At the HSE level, the C_O defect in monoclinic gallium sesquioxide (3-coordinate O site, mean O–Ga bond length 1.87 Å, spin-only moments 0 μB (charge 0) and 1 μB (charge -1)) (remark: one vibration describes it poorly; such barriers missed their lab check, and real ones can be far lower) shows a classical electron trapping barrier from configuration-coordinate potential energy curves, defect charge 0 before capture of 0.59 eV.
According to HSE, the Sb_Al defect in corundum (aluminum(III) oxide) (spin magnetic moments of 1 and 0 μB in charge states +1 and 0, respectively) (remark: one charge is never the lowest (negative U); from an extrapolated curve; such barriers missed their lab check, and real ones can be far lower) has a classical electron trapping barrier from configuration-coordinate potential energy curves, defect charge +1 before capture of 0.98 eV.
At the DD-r²SCAN level, Si on Hf's site in monoclinic HfO2 (space group P21/c) (net spin 0 μB at charge 0 and 1 μB at charge -1, in a metastable form at charge 0) (remark: one vibration describes it poorly; the carrier changes its orbital on the way; from an extrapolated curve; such barriers missed their lab check, and real ones can be far lower) shows a classical electron trapping barrier from configuration-coordinate potential energy curves, defect charge 0 before capture of 0.30 eV and a Marcus barrier for electron capture in charge state 0 of 0.09 eV.
At the r²SCAN level, Al_Si-Au_Si in elemental silicon-I (spin magnetic moments of 1 and 0 μB in charge states -1 and -2, respectively) (remark: one charge would lose its carrier to a band; such barriers missed their lab check, and real ones can be far lower) shows a classical electron trapping barrier from configuration-coordinate potential energy curves, defect charge -1 before capture of 0.05 eV, a Marcus barrier for electron capture in charge state -1 of 0.05 eV and a Marcus hole-capture barrier, q = -2 of 1.36 eV.